When C replacing Si at the C-core 30-degree Shockley partial dislocation in the basal plane of silicon carbide (P63mc) (4H polytype, Burgers vector 1/3⟨1-100⟩, line along ⟨11-20⟩, glide plane (0001), core structure: glide set, with its core atoms paired along the line, one defect per 12.3 Å of line) is calculated with r2SCAN meta-GGA (remark: this method missed its lab check in Si), the binding energy to the dislocation (positive if they attract, Fermi level 0.44 eV above the valence band) is 0.66 eV and the binding energy to the dislocation (positive if they attract, Fermi level 1.85 eV above the valence band) is 0.74 eV.
When Mo dopant on the Si lattice site at the Shockley partial with 90° between its line and Burgers vector in silicon (Fd-3m) (Burgers vector 1/6⟨112⟩, line along ⟨110⟩, glide plane (111), core structure: glide set, with the single-period reconstruction, one defect per 15.4 Å of line) is calculated with HSE06 on r²SCAN geometries (remark: the same calculation in r2SCAN missed its lab check), the binding energy to the dislocation (positive if they attract, Fermi level at mid-gap, charge -1 at the core and 0 in the bulk) is 1.08 eV, the binding energy to the dislocation (positive if they attract, charge 0) is 1.05 eV and the binding energy to the dislocation (positive if they attract, charge -1) is 1.63 eV.
We ran HSE06 on r²SCAN geometries on Ti substituting for In at the In core of a 90° Shockley partial in indium phosphide (F-43m) (Burgers vector 1/6⟨112⟩, line along ⟨110⟩, glide plane (111), core structure: glide set, with the double-period reconstruction, one defect per 16.7 Å of line) (remark: the same calculation in r2SCAN missed its lab check in Si; includes the potential of a charged line, which depends on the cell) and found that its binding energy to the dislocation (positive if they attract, Fermi level 0.82 eV above the valence band) is 0.41 eV and its binding energy to the dislocation (positive if they attract, Fermi level 1.35 eV above the valence band) is 0.17 eV.
When C_i at the threading screw dislocation (b = c) in aluminum nitride (P63mc) (pure screw, b = [0001] along its own line, minimum-energy core found, single defect in a cell 10.0 Å long along the line) is calculated with dielectric-dependent r²SCAN hybrid on r²SCAN geometries (remark: the same calculation in r2SCAN missed its lab check in Si; the core shifts or is rebuilt, so it depends on the defects' spacing), the binding energy to the dislocation (positive if they attract, charge 0) is 5.97 eV.